DFT results

rutile niobium dioxide [P4_2/mnm], under 2.5 GPa by DFT (r2SCAN) -> computed band gap 0.00 eV; vs experimental value: NbO2 (I41/a) at ambient pressure: band gap = 0.88 eV
Zn3In3As2PTe3 [Cm] by HISS -> hole mass (harmonic mean over directions) 0.188 m_e, shear modulus (Hill average) 30.44 GPa, Young's modulus (Hill average) 77.99 GPa, highest zone-centre vibration of the computed cell 332.7 cm⁻¹, energy of mixing from ZnInAsTe and ZnInPTe in the R3m structure 0.002 meV/atom, Poisson's ratio (Hill average) 0.281
L12 Pt3Cd, biaxially strained by +1.6% in the (001) plane, cell otherwise fixed by DFT (LDA) -> density of states within about 0.2 eV of the Fermi level 0.915 states/eV per atom, mean Fermi velocity 4.320 10⁵ m/s, energy relative to the unstrained cell 12.63 meV/atom, mean in-plane stress, positive in tension 7.433 GPa
Rb2SeCl4I2 [I4/m] by TASK -> hole mass (harmonic mean over directions) 1.785 m_e
Rb2SBr4 [I4/mmm] by PET-OMat-S (machine-learned potential) -> formation energy -1.12 eV per atom
HfNb3P4 [Pm-3m] by DFT (r2SCAN) -> volume 16.7 Å³ per atom
Rb2CdF2I2 [I4/mmm], -0.5% biaxial strain in the (001) plane by SOGGA -> energy relative to the unstrained cell 0.393 meV/atom, mean in-plane stress, positive in tension -0.336 GPa
Li4OBr2 [I4/mmm], +0.75% uniaxial strain along [110] by DD-RSH-CAM -> computed smallest direct gap 7.832 eV